Computed values

We ran MGGAC on yttrium oxide chloride (YOCl) in Pmmn and found that its harmonic average of the effective mass of holes over crystal directions is 1.829 mₑ.
We ran GGA-PBEsol on CaGa₂Te₄ in P4̄2m (remark: doubtful) and found that its harmonic average of the effective mass of holes over crystal directions is 0.848 mₑ.
When GaAlSb2 in Pmm2 is calculated with TASK, the harmonic average of the effective mass of holes over crystal directions is 0.159 mₑ.
We ran DFT-LDA on CFN in P4/nmm (remark: doubtful) and found that its harmonic average of the effective mass of holes over crystal directions is 2.139 mₑ.
We ran GAM on Ga₂Al₄P₃As₃ in P3m1 and found that its harmonic average of the effective mass of holes over crystal directions is 0.326 mₑ, its Hill shear modulus is 46.69 GPa, its aggregate Young's modulus Y (VRH) is 114.5 GPa, its C11 is 138.1 GPa and its C12 is 42.65 GPa.
When carbon diselenide (CSe₂) in P4₂/mnm (6 GPa) is calculated with HSE06+D3 (remark: doubtful), the harmonic average of the effective mass of holes over crystal directions is 0.427 mₑ.
When InGa₇Se₅S₃ in P3m1 (-4.5% biaxial strain in (0001), no Poisson relaxation) is calculated with rev-vdW-DF2, the harmonic average of the effective mass of holes over crystal directions is 0.347 mₑ, the E(ε) − E(0) is 41.26 meV per atom and the mean biaxial stress (tension positive) is -6.508 GPa.
We ran GGA-PBEsol on CdSnBr₆ in P3̄ and found that its harmonic average of the effective mass of holes over crystal directions is 1.576 mₑ and its ΔE relative to the R3̄ configuration is -4.367 meV per atom.